Computed values

r²SCAN gives Rb<sub>2</sub>Sn<sub>2</sub>Te<sub>3</sub> [I2<sub>1</sub>3, no. 199] a modulus of rigidity of 1 GPa and a Young modulus of 3 GPa.
r2SCAN+rVV10 predicts that Pd<sub>2</sub>Se<sub>4</sub>Si [I4<sub>1</sub>/amd, no. 141] has a modulus of rigidity of 20 GPa and a Young modulus of 54 GPa.
r²SCAN predicts that Al<sub>4</sub>Ca<sub>3</sub>Mg<sub>2</sub>P<sub>2</sub>Si<sub>4</sub> [C2/m, no. 12] has a modulus of rigidity of 48 GPa and a Young modulus of 114 GPa.
r²SCAN predicts that TiTa10Nb3C7 [P3] has a modulus of rigidity of 146 GPa and a Young modulus of 368 GPa.
r²SCAN gives Na<sub>2</sub>ScSe<sub>4</sub>Y [R-3m, no. 166] a modulus of rigidity of 30 GPa and a Young modulus of 73 GPa.
r2SCAN+U gives orthorhombic WO2 [Pnma] a modulus of rigidity of 135 GPa and a Young modulus of 341 GPa.
r²SCAN gives AlCu<sub>3</sub>Li<sub>8</sub>Si<sub>4</sub> [P-43m, no. 215] a modulus of rigidity of 59 GPa and a Young modulus of 139 GPa.
r2SCAN+rVV10 predicts that Pt4Ge3SiTe4 [R3] has a modulus of rigidity of 78 GPa and a Young modulus of 194 GPa.